Computed values

Q: What does r2SCAN+rVV10 give for a (100)-oriented surface of CuMgGaTe3 (#8) (remark: may be polar)?
A: The surface energy per unit area is 0.52 J m⁻².

Q: What does GW (G₀W₀@r2SCAN) give for MgCdSi2As4 (#82) (start: r²SCAN)?
A: The theoretical VBM–CBM gap is 2.09 eV.

Q: What does DFT (r2SCAN) give for AlB2-type TiB2 (P6/mmm)?
A: The density is 4.52 g/cm³, the cohesive energy is 6.80 eV/atom and the electronic density of states at the Fermi level N(EF) is 0.124 per eV per atom.
Experimentally, it has a density of 4.5 g/cm³ (whisker) and a cohesive energy of 6.53 eV per atom (hexagonal, atomization energy from thermochemical data at 298 K).

Q: What does DFT (r2SCAN) give for a (310)-oriented surface of Zn16PbSi16Sb31 (#5)?
A: The surface energy per unit area is 0.68 J m⁻².

Task: estimate the DFT (PBEsol) result for ScC (Pnma).
Answer: elastic shear modulus 104 GPa and Young's modulus E 257 GPa

Task: estimate the hybrid DFT (HSE06) result for P2Te2O9 (#9).
Answer: net magnetic moment μ 0.00 μB per atom

Task: estimate the r2SCAN+rVV10 result for MoCd11As24 (P2).
Answer: site magnetic moment (max.) 2.50 Bohr magnetons, μ_0M_s 0.00 T and energy gain of the FM state over the most stable alternative spin configuration -36 meV per magnetic atom

Task: estimate the DFT (r2SCAN) result for a (31-2)-oriented surface of Sc5Te4Se (#12).
Answer: WF 3.05 eV

Q: What does DFT (r2SCAN) give for the (100) surface of rock-salt ScBi (Fm-3m)?
A: The H adsorption energy (r2SCAN) is 0.70 eV, the S adsorption energy (r2SCAN) is -0.95 eV and the r2SCAN adsorption energy of H relative to that of S is 1.65 eV.

Q: What does DFT (r2SCAN) give for a neutral missing bismuth atom in Bi2MgSnO6 (#14) (at the Bi-rich extreme)?
A: The energy of formation is 5.09 eV.

Task: estimate the DFT (r2SCAN) result for a (13-1)-oriented surface of neodymium orthoantimonate (#15).
Answer: surface energy per unit area 1.16 J m⁻²

Task: estimate the hybrid DFT (HSE06) result for Gd7CoSc8O16 (#166).
Answer: density 5.42 g/cm³ and formation energy ΔEcp relative to the most competing phases 291 meV per atom

Q: What does DFT (r2SCAN) give for HoRh6GeSi3 (#187)?
A: The mean atomic volume is 14.6 Å3/atom.

Q: What does hybrid DFT (HSE06) give for LaPa2O6 (#164)?
A: The mean atomic volume is 13.9 Å3/atom.

Q: What does DFT (r2SCAN) give for Pd8ZnSb2 (Immm)?
A: The mean atomic volume is 16.3 Å3/atom.

Q: What does DFT (r2SCAN) give for Ho3Fe2Ni7 (#166)?
A: The spin polarization of the current (negative for minority spin) is 0.00 %, the smallest principal value of the plasma frequency tensor is 1.66 eV, the max. eigenvalue of the ωp tensor is 2.18 eV, the ρλ is 24.8 10⁻¹⁶ Ω m², the resistivity–mean free path product along the most favorable axis is 21.2 10⁻¹⁶ Ω m² and the resistivity scaling figure of merit ρ0 × λ (worst axis) is 37.3 10⁻¹⁶ Ω m².

Q: What does vdW-DF-cx give for SbTe2 (#164)?
A: The formation energy from the elements is -0.04 eV/atom.

Q: What does DFT (r2SCAN) give for a neutral missing nitrogen atom in Hf6ON (#148) (at the N-rich extreme)?
A: The energy of formation is 3.94 eV.

Q: What does DFT (r2SCAN) give for a (100)-oriented surface of Sm2HgO4 (#12)?
A: The surface energy per unit area is 0.66 J m⁻².

Q: What does DFT (r2SCAN) give for TlSc4Se3 (#65)?
A: The net magnetic moment μ is 0.00 μB per atom.

Q: What does DFT (r2SCAN) give for Li6Pt2Sn (#166)?
A: The net magnetic moment μ is 0.00 μB per atom.

Q: What does hybrid DFT (HSE06) give for PdZrF6 (#148)?
A: The theoretical VBM–CBM gap is 4.34 eV.

Q: What does RPBE give for a (110)-oriented surface of CaFe4B4 (#86)?
A: The RPBE ΔE_ads(*O) is -1.598 eV.

Q: What does hybrid DFT (HSE06) give for CuZn2GaTe4 (#121)?
A: The theoretical VBM–CBM gap is 1.68 eV.

Task: estimate the DFT (r2SCAN) result for a (103)-oriented surface of tetragonal tungsten silicide.
Answer: surface energy per unit area 2.57 J m⁻²

Q: What does r2SCAN+rVV10 give for Ag2SnTe2S (#36)?
A: The theoretical VBM–CBM gap is 0.17 eV.

Task: estimate the DFT (r2SCAN) result for CrMn4Co10Si5 (#166).
Answer: formation energy E_f of the most favorable swap defect between two different elements -0.01 eV

Q: What does the study of doping limits (r2SCAN+rVV10, against HSE06's band edges) give for C4H4O3N2 (#19)?
A: The E_CBM − E_pin for n-type doping is 0.46 eV.

Task: estimate the DFT (r2SCAN) result for interstitial Li in PbO2 (Pnma).
Answer: Eb of one added Li atom 3.36 eV, voltage for inserting one lithium atom 3.36 V, change in cell volume induced by one extra lithium atom 15.7 Å³ and change in total magnetic moment of the cell on adding one Li atom 0.00 Bohr magnetons

Task: estimate the DFT (r2SCAN) result for Ba3Hf2Se7 (#139).
Answer: net magnetic moment μ 0.00 μB per atom

Q: What does HSE06 with spin-orbit coupling give for Cd4Te2SeS (#121)?
A: The theoretical VBM–CBM gap is 1.14 eV.

Task: estimate the hybrid DFT (HSE06) result for double perovskite Ba2TmNbO6 (remark: 4f levels left out).
Answer: theoretical minimum vertical gap between the valence and conduction bands 4.52 eV